Within r2SCAN+SOC, the (11-20) LiYPo2 surface (No. 166) (film 13.1 angstroms in thickness) (remark: doubtful: it includes the strain energy of another functional's geometry) is found to have a surface energy of 0.52 J/m^2.

The point defect F_{O} in La5Si3O (No. 193) (substituted fraction x = 1/4) was studied in DFT-HSE06, where its DOS near EF (about ±0.4 eV) equals 0.449 states/eV per atom.

In4Ga2SbP5 (No. 5) was studied in PET-OMAD-S (machine-learned potential), where its cell volume per atom equals 24.9 Å^3/atom.

The point defect Ir_{Sc} in 2H-ScCuO2 (substituted fraction x = 1/8) was studied in DFT-HSE06, where its substitutional energy equals 8.04 eV.

CsRbNbVN4 (F-43m) was studied in DFT-r2SCAN, where its Hill shear modulus equals 37.90 GPa, its VRH Young's modulus equals 101.9 GPa, its elastic modulus C11 equals 140.5 GPa, its elastic modulus C12 equals 92.87 GPa, its elastic modulus C44 equals 51.77 GPa and its ν_VRH equals 0.344.

PdAu3Ag5Sn3 (No. 156) was studied in MS0, where its DOS near EF (about ±0.4 eV) equals 0.333 states/eV per atom.

The point defect Na_{Al} in B3 aluminum antimonide (substituted fraction x = 1/16) was studied in DFT-PBEsol, where its substitutional energy equals 1.68 eV.

The point defect Mn_{As} (6-fold site) in arsenic triselenide (No. 12) (substituted fraction x = 1/12) was studied in DFT-HSE06 (remark: doubtful: it includes the strain energy of another functional's geometry), where its substitutional energy equals -1.40 eV.

Within PBEsol+U, Cu2HgSiSSe3 (No. 8) is found to have an electron effective mass of 0.09 m₀.

the (110) TiVAl2 surface (No. 123) (film 3.8 angstroms in thickness) was studied in PBEsol+SOC, where its DOS near EF (about ±0.2 eV) equals 0.850 states/eV per atom, its maximum atom-resolved spin moment equals 0.631 μB and its largest orbital moment magnitude on any atom equals 0.009 μB.

The point defect In_{Zn} (site 1 of 2) in Mg8LaZn4 (No. 139) (substituted fraction x = 1/16) was studied in DFT-r2SCAN, where its substitutional energy equals -0.22 eV.

Within DFT-r2SCAN, the point defect V_{Hf} (q = 0) (site 1 of 2) in Hf2TiGeO8 (No. 47) (36-atom supercell, referenced to the pure elements) (remark: doubtful) is found to have a defect formation energy of 17.02 eV.

the (10-10) Ta2Nb surface (No. 164) (film 4.0 angstroms in thickness) was studied in DFT-PBEsol, where its calculated bandgap energy equals 0.00 eV.

Within DFT-HSE06, the point defect Sn_{Ga} (site 4 of 4) in Ga4Al2P3Sb3 (No. 156) (substituted fraction x = 1/12) is found to have a calculated E_gap (HOMO-LUMO) of 0.000 eV.

Within DFT-PBEsol, the (010) AuGaSe2 surface (No. 33) (film 8.5 angstroms in thickness) is found to have a calculated bandgap energy of 1.65 eV.

In experiments on BiFeO3 (R3c), the ordered moment is 3.7 μB (perovskite, for Fe, neutron diffraction). Within SCAN+rVV10, rhombohedral BiFeO3 (R3c) is found to have a maximum atom-resolved spin moment of 3.952 μB.

Within DFT-r2SCAN, Ca4Bi2O (No. 139) is found to have an electron effective mass of 0.24 m₀.

Within MS1, a neutral Ti-on-Mg antisite (site 1 of 2) in Mg4Ta3TiN8 (R-3m) (32-atom cell, from the pure elements) (remark: doubtful: it includes the strain energy of another functional's geometry) is found to have a defect formation energy of -0.97 eV.

the (100) Zr3Ga3Al surface (No. 12) (film 9.7 angstroms in thickness) was studied in PET-MAD-S 1.6 (machine-learned potential), where its surface energy equals 1.76 J/m^2.

The point defect Pb_{Al} (next to 6 Al and 6 Ga) in Ga2Al3 (No. 166) (substituted fraction x = 1/21) was studied in DFT-r2SCAN, where its cell parameter a equals 2.925 Å, its unit-cell parameter c equals 34.41 Å, its ⟨d⟩ from the doped site to its 12 NNs equals 3.034 Å and its relative change in volume per atom equals 3.790 %.

Within DFT-PBEsol, the point defect Zn_{P} (q = 0) (4-fold site) in Ca3Cu2Zn2P4 (No. 164) (supercell of 44 atoms) (remark: doubtful: the moment doesn't fit the electron count, so bands are partly filled on this k-mesh) is found to have a net spin magnetisation per cell of 0.565 μB and a maximum atom-resolved spin moment of 0.051 μB.

the (10-10) Ag5Se surface (No. 189) (film 17.5 angstroms in thickness) was studied in PET-OMat-S (machine-learned potential), where its surface energy equals 0.48 J/m^2.

the (101) Fe8N surface (No. 139) (film 8.3 angstroms in thickness) was studied in DFT-r2SCAN, where its net spin moment equals 2.47 μB per atom.

Within optB88-vdW, the (010) Fe4ZnGa surface (No. 12) (film 8.1 angstroms in thickness) (remark: doubtful: it includes the strain energy of another functional's geometry) is found to have a surface energy of 2.35 J/m^2.

The point defect Mo_{Si} in zinc metasilicate (No. 72) (substituted fraction x = 1/8) was studied in DFT-HSE06, where its calculated largest eigenvalue gap in the neighborhood of the Fermi level equals 2.753 eV, its calculated E_gap (HOMO-LUMO) equals 2.356 eV, its net spin magnetisation per cell equals 2 μB and its maximum atom-resolved spin moment equals 1.074 μB.

A neutral H interstitial in Sc7Hf2 (P-31m) (27-atom cell, Sc-rich) was studied in rev-vdW-DF2 (remark: doubtful: it includes the strain energy of another functional's geometry), where its defect formation energy equals -0.83 eV.

the (010) Pd5CuGa6 surface (No. 65) (film 19.5 angstroms in thickness) was studied in HISS, where its work function Φ equals 4.83 eV.

Ca2Ni4ZnP3 (P-4m2) was studied in DFT-r2SCAN, where its DOS near EF (about ±0.4 eV) equals 0.509 states/eV per atom.

Within BLYP, the point defect Al_{Zn} (site 2 of 2) in CdHg2Zn2Te5 (No. 1) (substituted fraction x = 1/6) (remark: doubtful: it includes the strain energy of another functional's geometry) is found to have a substitutional energy of 0.09 eV.

A neutral Sc interstitial in NaScPb2O6 (R3) (30-atom cell) was studied in DFT-r2SCAN, where its max. displacement of host atoms equals 0.699 Å.

The point defect Ge_{Ga} in In2GaAl3As6 (No. 1) (substituted fraction x = 1/4) was studied in DFT-r2SCAN, where its cell parameter a equals 4.123 Å, its lattice constant b equals 8.239 Å, its unit-cell parameter c equals 9.208 Å, its ⟨d⟩ from the doped site to its 4 NNs equals 2.538 Å and its relative change in volume per atom equals 0.676 %.

The point defect O_{N} (site 1 of 6) in Hf3Zr4CN6 (No. 1) (substituted fraction x = 1/12) was studied in DFT (LDA) (remark: doubtful: it includes the strain energy of another functional's geometry), where its substitutional energy equals -1.07 eV.